Calculated properties

* theta-Al₂O₃, Hf_Al–Si_Al, charge +1, spin 1/2, on the Al site with 4 O at a mean 1.77 Å and the Al site with 6 O at a mean 1.93 Å, about Cs symmetry, nucleus: Al with 6 O at 1.84 to 2.01 Å, 4.38 Å from the atom with the most spin: HSE06 (remark: this charge is never the stable one; the isotropic part lacks core polarization) ²⁷Al isotropic hyperfine coupling constant 32.4 MHz, b(²⁷Al) = (A_∥ − A_iso)/2 1.45 MHz
* wurtzite AlN (space group P63mc), Y on Al's site, charge +1, spin 1/2, about Cs symmetry, nucleus: Al with 4 N at 1.86 to 1.90 Å, 5.27 Å from the atom with the most spin, mean of 2 alike: HSE06 (remark: the isotropic part lacks core polarization) ²⁷Al isotropic hyperfine coupling constant 2.38 MHz, b(²⁷Al) = (A_∥ − A_iso)/2 0.16 MHz